At the LDA level, monolayer NbOI2 in the NbOI2-type structure (relaxed from a polar initial structure) (remark: not checked against measurements; it has no polar well) shows a lattice constant along the metal-oxygen chain axis of 3.834 Å, a lattice constant along the halogen-bridged axis of 7.402 Å, a thickness between the outermost atomic planes of 4.53 angstrom and a metal dimerization (long minus short metal-metal distance across the halogen bridges) of 1.231 Å.

According to r2SCAN+rVV10, ML NbOCl2 (structure type: NbOI2) (at -2% strain along the halogen-bridged axis with the other axis held, relaxed from a polar start) (remark: not checked against measurements) has a lattice constant along the metal-oxygen chain axis of 3.866 Å, a lattice constant along the halogen-bridged axis of 6.547 Å, a thickness between the outermost atomic planes of 3.92 angstrom, a metal dimerization (long minus short metal-metal distance across the halogen bridges) of 0.760 Å, an in-plane component of the 2D polarization of 148 pC/m and a mean effective charge of a metal cation over its polar off-centre shift of 9.8 e.

According to r2SCAN+rVV10, ML NbOBr2 (structure type: NbOI2) (biaxial strain of -2%, optimized from a polar starting geometry) (remark: not checked against measurements; it has no polar well) has a lattice constant along the metal-oxygen chain axis of 3.792 Å, a lattice constant along the halogen-bridged axis of 6.859 Å, a thickness between the outermost atomic planes of 4.24 angstrom, a metal dimerization (long minus short metal-metal distance across the halogen bridges) of 0.943 Å, a 2D stress along the metal-oxygen chain axis (positive if tensile) of -3.11 N/m and a 2D stress along the halogen-bridged axis (positive if tensile) of -1.60 N/m.